Computed values

1. SiH(CH3)3 adsorbed on Ru(0001) precovered with 5.9 Cl per nm², 1.02 nm² cell: rev-vdW-DF2 shortest bond from adsorbate H to surface Ru 1.88 Å, C-Si bond length within the adsorbate 1.86 Å, Si-H bond length within the adsorbate 1.59 Å